First-principles data

Pb6STe5 in C2/m, +2% biaxial strain in (010), no Poisson relaxation | GGA-PBEsol (remark: doubtful) | hole eff. mass (directional harmonic avg.) 0.150 m₀
ZrPdAuTl in F-43m | SevenNet-0 (machine-learned potential) | ΔE_f -0.36 eV per atom
zirconium platinum sulfide Zr2PtS6 in P-3m1 | r2SCAN+rVV10 | lattice parameter a 3.625 Å | lattice parameter c 16.90 Å | density 4.921 g/cm³ | ⟨d_NN⟩ 2.506 Å
Ru4CuGa5 intermetallic in P4/mmm | GGA-PBEsol | lowest Γ-point phonon frequency excluding acoustic modes (imaginary reported as negative) 64.64 cm^-1
strontium vanadium nickel arsenide SrVNiAs2 in I-4m2 | MACE-MPA-0 (machine-learned potential) (remark: without LO-TO splitting) | highest-frequency Γ mode without LO–TO splitting 243 cm^-1
HfTa2SiC4 in P3m1 | r2SCAN-L | electronic density of states near the Fermi level (within about 0.2 eV) 0.199 states/eV per atom
C6H4ClNO in P21 | HSE06+D3(BJ) | calculated band gap 1.91 eV
Zr3Ga3Al2 intermetallic in Pmmm, +0.75% (100) biaxial strain | PET-OMat-S (machine-learned potential) | E_strained − E_unstrained 1.242 meV per atom | mean in-plane stress (negative in compression) 1.376 GPa
magnesium zinc cadmium oxide Mg4ZnCdO6 in C2, uniaxial strain ε = +1% along [010] | HSE | effective mass of electrons 0.30 m₀
C2MgN2Se2 in P21/c, at 3 GPa | r2SCAN+D3(BJ) | effective mass of electrons 1.11 m₀
HfSHCl in R3m | optB86b-vdW (remark: doubtful) | effective mass of electrons 0.84 m₀
Al3Ga3N3P2As in P1 | PET-OMat-S (machine-learned potential) | average volume per atom 15.7 Å3/atom